First-principles data

r2SCAN+rVV10 gives wurtzite-structure ZnO with 8.33% of its cation sites occupied by Cd ((0001) layer biaxially strained by -2%, one Zn44Cd4O48 quasirandom cell, no configurational averaging) a mean Born effective charge of Zn, ⊥ c of 2.07 e, a mean Born dynamical charge of Zn along [0001] or [001] (c axis) of 2.18 e, a mean Born effective charge of Cd, ⊥ c of 2.18 e, a mean Born dynamical charge of Cd along [0001] or [001] (c axis) of 2.28 e, a mean Born effective charge of O, ⊥ c of -2.08 e and a mean Born dynamical charge of O along [0001] or [001] (c axis) of -2.19 e.